Simulation summary

ZrBi2 in I4/mcm / r2SCAN meta-GGA / formation energy: -0.34 eV/atom
BaCaTh2O6 in P-3m1 / r2SCAN meta-GGA / density: 7.37 g/cm³ / cohesive energy: 6.78 eV/atom
In7GeCAs7S32 in P1, treated as non-magnetic / r2SCAN+rVV10 / formation energy: -0.25 eV/atom
IrGe2 in Fm-3m, (111) surface, sites: 1 / RPA, on RPBE's structures / adsorption energy of H in the RPA: -0.21 eV
Cs7InAs8S16 in P1 / r2SCAN+rVV10 / shear modulus: 10 GPa / Young's modulus: 24 GPa
Mg17OsS18 in Pmmm / HSE06 hybrid DFT / theoretical band gap: 1.91 eV
Zr4Co7Ga in Amm2 / r2SCAN meta-GGA / volume: 14.3 Å³/atom
L10 NbIr / r2SCAN meta-GGA / shear modulus: 110 GPa / Young's modulus: 291 GPa; vs experiment: Young's modulus = 268 GPa (L1_0)
CsMgBeClF4 in F-43m / HSE06 hybrid DFT / theoretical band gap: 6.51 eV
BaSr2Sc6Zr6Sb6S3 in Pmmn / r2SCAN meta-GGA / formation energy: -1.21 eV/atom
RbGe4Nb16Te16 in Pm / r2SCAN+rVV10 / density: 6.38 g/cm³ / energy above competing phases: -15 meV/atom / cohesive energy: 5.10 eV/atom / states at Fermi level: 0.12 per eV per atom
Hf3CoCu5 in P-62m / r2SCAN+rVV10 / density: 11.46 g/cm³ / energy above competing phases: 130 meV/atom / cohesive energy: 5.18 eV/atom / states at Fermi level: 0.71 per eV per atom
CoAlO3 in R3c / r2SCAN meta-GGA / formation energy: -2.31 eV/atom
Zr3Pb2N2 in P-3m1 / r2SCAN meta-GGA / density: 8.85 g/cm³ / cohesive energy: 5.73 eV/atom / states at Fermi level: 0.738 per eV per atom
InAlGe2Se2 in R3m / r2SCAN+rVV10 / volume: 25.6 Å³/atom
LaAsS in Pnma / HSE06 hybrid DFT / theoretical least direct gap: 0.62 eV / theoretical band gap with spin-orbit coupling: 0.57 eV